Computed values

NpI2Cl5 in P-1 was studied in r2SCAN+rVV10, where its electrons per atom (filled shells, Np 6d) equals 2.1, its electrons per atom (filled shells, Np 5f) equals 3.8, its band centre from the valence band top (filled shells, Np 5f) equals -0.82 eV, its electrons per atom (filled shells, I 5p) equals 4.7, its band centre from the valence band top (filled shells, I 5p) equals -2.40 eV and its electrons per atom (filled shells, Cl 3p) equals 5.3.
trigonal Ir1 O6 Pd1 V1 in P-31c was studied in DFT-r2SCAN, where its electrons per atom (filled shells, O 2p) equals 4.8 and its band centre from the valence band top (filled shells, O 2p) equals -4.52 eV.
YZr4Ru5 in P4/mmm was studied in DFT-r2SCAN, where its electrons per atom (filled shells, Y 4d) equals 2.1, its band centre from the Fermi level (filled shells, Y 4d) equals -2.18 eV, its electrons per atom (filled shells, Zr 4d) equals 2.9, its band centre from the Fermi level (filled shells, Zr 4d) equals -2.74 eV, its electrons per atom (filled shells, Ru 4d) equals 7.4 and its band centre from the Fermi level (filled shells, Ru 4d) equals -2.42 eV.
Within r2SCAN+rVV10, trigonal Pd3 S8 V2 in P-3m1 is found to have an electrons per atom (filled shells, Pd 4d) of 8.9, a band centre from the valence band top (filled shells, Pd 4d) of -2.63 eV, an electrons per atom (filled shells, V 3d) of 3.8, a band centre from the valence band top (filled shells, V 3d) of -2.56 eV, an electrons per atom (filled shells, S 3p) of 4.4 and a band centre from the valence band top (filled shells, S 3p) of -2.86 eV.
hexagonal Ag1 Al3 Zn3 in P63/m was studied in DFT-r2SCAN, where its electrons per atom (filled shells, Ag 4d) equals 9.8, its band centre from the Fermi level (filled shells, Ag 4d) equals -5.90 eV, its electrons per atom (filled shells, Zn 3d) equals 10, its band centre from the Fermi level (filled shells, Zn 3d) equals -8.05 eV, its electrons per atom (filled shells, Al 3p) equals 2.6 and its band centre from the Fermi level (filled shells, Al 3p) equals -4.60 eV.
tetragonal Ca1 Cu3 La2 in P4/mmm was studied in DFT-r2SCAN, where its electrons per atom (filled shells, La 5d) equals 2.5, its band centre from the Fermi level (filled shells, La 5d) equals -1.90 eV, its electrons per atom (filled shells, La 4f) equals 0.2, its band centre from the Fermi level (filled shells, La 4f) equals -1.50 eV, its electrons per atom (filled shells, Cu 3d) equals 9.7 and its band centre from the Fermi level (filled shells, Cu 3d) equals -2.98 eV.
orthorhombic Al1 As1 Zr2 in Amm2 was studied in DFT-r2SCAN, where its electrons per atom (filled shells, Zr 4d) equals 3.3, its band centre from the Fermi level (filled shells, Zr 4d) equals -2.29 eV, its electrons per atom (filled shells, Al 3p) equals 2.1, its band centre from the Fermi level (filled shells, Al 3p) equals -3.34 eV, its electrons per atom (filled shells, As 4s) equals 1.4 and its band centre from the Fermi level (filled shells, As 4s) equals -12.73 eV.
monoclinic As6 Si1 Sn4 in Cc was studied in r2SCAN+rVV10, where its electrons per atom (filled shells, As 4p) equals 3.5 and its band centre from the Fermi level (filled shells, As 4p) equals -3.21 eV.
trigonal Ag3 Cl1 I2 in P3m1 was studied in r2SCAN+rVV10, where its electrons per atom (filled shells, Ag 4d) equals 9.9, its band centre from the valence band top (filled shells, Ag 4d) equals -2.96 eV, its electrons per atom (filled shells, I 5p) equals 5.5, its band centre from the valence band top (filled shells, I 5p) equals -2.66 eV, its electrons per atom (filled shells, Cl 3p) equals 5.6 and its band centre from the valence band top (filled shells, Cl 3p) equals -3.77 eV.
Within DFT-r2SCAN, orthorhombic Br1 F1 O1 Pb2 in Cmme is found to have an electrons per atom (filled shells, Pb 6s) of 1.8, a band centre from the valence band top (filled shells, Pb 6s) of -5.64 eV, an electrons per atom (filled shells, Pb 6p) of 1.0, a band centre from the valence band top (filled shells, Pb 6p) of -2.73 eV, an electrons per atom (filled shells, O 2p) of 4.9 and a band centre from the valence band top (filled shells, O 2p) of -2.09 eV.
Within r2SCAN+rVV10, rhombohedral Ac1 Br6 In2 Rb1 in R3 is found to have an electrons per atom (filled shells, Ac 5f) of 0.4, a band centre from the valence band top (filled shells, Ac 5f) of -2.06 eV, an electrons per atom (filled shells, Br 4p) of 5.4 and a band centre from the valence band top (filled shells, Br 4p) of -2.13 eV.
Within DFT-r2SCAN, orthorhombic Co2 La6 Sb1 in Immm is found to have an electrons per atom (filled shells, Sb 5s) of 1.5, a band centre from the Fermi level (filled shells, Sb 5s) of -9.36 eV, an electrons per atom (filled shells, Sb 5p) of 3.7 and a band centre from the Fermi level (filled shells, Sb 5p) of -2.70 eV.
Within DFT-r2SCAN, monoclinic Co3 La5 Y1 in C2/m is found to have an electrons per atom (filled shells, Co 3d) of 8.0 and a band centre from the Fermi level (filled shells, Co 3d) of -1.66 eV.
monoclinic Ag1 Br6 Pu1 in C2/m was studied in r2SCAN+rVV10, where its electrons per atom (filled shells, Ag 4d) equals 9.6, its band centre from the valence band top (filled shells, Ag 4d) equals -3.44 eV, its electrons per atom (filled shells, Pu 6d) equals 2.3, its electrons per atom (filled shells, Pu 5f) equals 5.0, its band centre from the valence band top (filled shells, Pu 5f) equals -1.26 eV and its electrons per atom (filled shells, Br 4p) equals 5.2.
monoclinic Br11 Hg5 K1 in C2/m was studied in r2SCAN+rVV10, where its electrons per atom (filled shells, K 3p) equals 6.0, its band centre from the valence band top (filled shells, K 3p) equals -12.33 eV, its electrons per atom (filled shells, Hg 5d) equals 9.9, its band centre from the valence band top (filled shells, Hg 5d) equals -5.65 eV, its electrons per atom (filled shells, Br 4p) equals 5.5 and its band centre from the valence band top (filled shells, Br 4p) equals -1.45 eV.
Within r2SCAN+rVV10, orthorhombic Ag1 Ba2 Hf1 S5 in Cmc21 is found to have an electrons per atom (filled shells, Ag 4d) of 9.6, a band centre from the Fermi level (filled shells, Ag 4d) of -3.85 eV, an electrons per atom (filled shells, Ba 5p) of 6.0, a band centre from the Fermi level (filled shells, Ba 5p) of -12.11 eV, an electrons per atom (filled shells, Hf 5d) of 2.5 and an electrons per atom (filled shells, S 3p) of 5.0.
Within DFT-r2SCAN, rhombohedral As1 Ge1 Sc2 in R-3m is found to have an electrons per atom (filled shells, Sc 3d) of 1.8, a band centre from the Fermi level (filled shells, Sc 3d) of -1.95 eV, an electrons per atom (filled shells, Ge 4s) of 1.5, a band centre from the Fermi level (filled shells, Ge 4s) of -8.03 eV, an electrons per atom (filled shells, Ge 4p) of 3.2 and a band centre from the Fermi level (filled shells, Ge 4p) of -1.69 eV.
Within r2SCAN+rVV10, trigonal Bi1 Sn4 Te7 in P-3m1 is found to have an electrons per atom (filled shells, Te 5s) of 1.8, a band centre from the Fermi level (filled shells, Te 5s) of -11.15 eV, an electrons per atom (filled shells, Te 5p) of 4.2 and a band centre from the Fermi level (filled shells, Te 5p) of -2.64 eV.
Within r2SCAN+U, trigonal Br6 Na1 Np1 Sn1 in P-31c is found to have an electrons per atom (filled shells, Np 6d) of 1.7, an electrons per atom (filled shells, Np 5f) of 4.2, a band centre from the valence band top (filled shells, Np 5f) of -0.56 eV, an electrons per atom (filled shells, Sn 5s) of 2.0, a band centre from the valence band top (filled shells, Sn 5s) of -5.54 eV and an electrons per atom (filled shells, Sn 5p) of 1.3.
ScPd4Sn in C2/m was studied in DFT-r2SCAN, where its electrons per atom (filled shells, Sc 3d) equals 1.7, its band centre from the Fermi level (filled shells, Sc 3d) equals -2.72 eV, its electrons per atom (filled shells, Pd 4d) equals 9.4, its band centre from the Fermi level (filled shells, Pd 4d) equals -3.03 eV, its electrons per atom (filled shells, Sn 5s) equals 1.3 and its band centre from the Fermi level (filled shells, Sn 5s) equals -8.19 eV.
tetragonal O12 Sc1 Sr4 V3 in I4/mmm was studied in r2SCAN+U, where its electrons per atom (filled shells, Sc 3d) equals 1.3, its band centre from the valence band top (filled shells, Sc 3d) equals -4.22 eV, its electrons per atom (filled shells, V 3d) equals 2.9, its band centre from the valence band top (filled shells, V 3d) equals -4.29 eV, its electrons per atom (filled shells, O 2p) equals 5.0 and its band centre from the valence band top (filled shells, O 2p) equals -3.54 eV.
Within r2SCAN+U, trigonal Ge1 Mn1 O6 Pt1 in P-31c is found to have an electrons per atom (filled shells, Ge 4p) of 0.9, a band centre from the valence band top (filled shells, Ge 4p) of -6.04 eV, an electrons per atom (filled shells, O 2p) of 4.9 and a band centre from the valence band top (filled shells, O 2p) of -4.00 eV.
Within r2SCAN+rVV10, triclinic Al(SO4)(OH)·3H2O in P-1 is found to have an electrons per atom (filled shells, O 2p) of 5.0 and a band centre from the valence band top (filled shells, O 2p) of -3.22 eV.
Within DFT-r2SCAN, KTP-type AgTiO(PO4) is found to have an electrons per atom (filled shells, O 2p) of 5.0 and a band centre from the valence band top (filled shells, O 2p) of -3.43 eV.